{"compound": "Si", "space_group": "Fd-3m", "system": "ordered alloy with Ge on 1 of 16 Si sites, neutral Si15Ge cell of symmetry F-43m, in tension along [111], other stresses relaxed", "method": "DFT-r2SCAN", "transverse strain along [11̄0] at 15% tensile strain [%]": -1.4, "transverse strain along [11̄0] at 17.5% tensile strain [%]": -1.6, "transverse strain along [11̄0] at 20% tensile strain [%]": -1.7, "transverse strain along [11̄0] at 22.5% tensile strain [%]": -1.7}